Calculated properties

Au2SnSb (space group R-3m) | AM05 | density of states within about 0.2 eV of the Fermi level 0.463 states/eV per atom | mean Fermi velocity 10.17 10⁵ m/s
alpha-O4Sr2V, biaxially strained by +2.4% in the (100) plane, cell otherwise fixed | r2SCAN meta-GGA | density of states within about 0.2 eV of the Fermi level 0.304 states/eV per atom | spin polarisation near the Fermi level 99.01 % | largest spin moment on one atom 0.870 μB | energy relative to the unstrained cell 14.80 meV/atom | mean in-plane stress, positive in tension 6.994 GPa
orthorhombic CuGe2P3 (space group No. 44) | AM05 | density of states within about 0.2 eV of the Fermi level 0.068 states/eV per atom
MgY2Ag (space group P4mm) | AM05 | density of states within about 0.2 eV of the Fermi level 1.253 states/eV per atom | mean Fermi velocity 2.452 10⁵ m/s
tetragonal FeNiPt2 (space group No. 123) | r2SCAN+SOC | density of states within about 0.2 eV of the Fermi level 0.607 states/eV per atom | largest spin moment on one atom 3.433 μB | largest orbital moment on one atom, in size 0.069 μB
tetragonal AgRh2Zn3 (space group No. 123) | r2SCAN meta-GGA | density of states within about 0.2 eV of the Fermi level 0.230 states/eV per atom | Drude plasma energy (mean over directions) 5.336 eV | Drude plasma energy (in the basal plane) 5.657 eV | Drude plasma energy (along c) 4.626 eV | resistivity times mean free path, ρλ (mean over directions) 14.40 10⁻¹⁶ Ω m² | resistivity times mean free path, ρλ (in the basal plane) 12.37 10⁻¹⁶ Ω m²
trigonal HfSe2Te2Zr (space group No. 164) | WC | density of states within about 0.2 eV of the Fermi level 0.249 states/eV per atom
trigonal C2Ga2HfMo3 (space group No. 156) | r2SCAN meta-GGA | density of states within about 0.2 eV of the Fermi level 0.426 states/eV per atom
cubic Cu4InSn (space group No. 216) | DFT (PBEsol) | density of states within about 0.2 eV of the Fermi level 0.234 states/eV per atom
tetragonal In5PtZr (space group No. 123) | mBEEF | density of states within about 0.2 eV of the Fermi level 0.405 states/eV per atom
C54-Si2Ti, (100)-plane biaxial strain: -0.8% | optB88-vdW | density of states within about 0.2 eV of the Fermi level 0.366 states/eV per atom
Pd7Al (space group Fm-3m) | vdW-DF3-opt1 | density of states within about 0.2 eV of the Fermi level 1.339 states/eV per atom
tetragonal Ge2HfPd (space group No. 123) | HSE06 hybrid DFT | density of states within about 0.2 eV of the Fermi level 0.439 states/eV per atom | mean Fermi velocity 6.239 10⁵ m/s | elastic constant C11 147.4 GPa | elastic constant C12 149.3 GPa | elastic constant C13 107.6 GPa | elastic constant C33 194.8 GPa
Ti2TaNbC4 (space group P2/m) | HSE06 hybrid DFT | density of states within about 0.2 eV of the Fermi level 0.253 states/eV per atom
tetragonal MgZnZr4 (space group No. 123) | BEEF-vdW | density of states within about 0.2 eV of the Fermi level 1.062 states/eV per atom
LaAg3Al2 (space group P6/mmm) | DFT-LDA | density of states within about 0.2 eV of the Fermi level 0.527 states/eV per atom